- intermetallic VCrIr6 (P-6m2, No. 187), palladium incorporated on the iridium sublattice (Pd_Ir) (site 2 of 2), 1 in every 18 substituted: r2SCAN meta-GGA DOS within ~0.4 eV of E_F 0.665 states/eV per atom
- intermetallic Hf2MoRu (P4/mmm, No. 123): r2SCAN meta-GGA DOS within ~0.4 eV of E_F 0.849 states/eV per atom